Calculated properties

Within r²SCAN, Ta5RuRh4 [P4/mmm] is found to have a mean atoms-in-molecules (AIM) basin volume for Ta of 13.8 Å3, a mean atoms-in-molecules (AIM) basin volume for Ru of 17.1 Å3 and a mean atoms-in-molecules (AIM) basin volume for Rh of 17.7 Å3.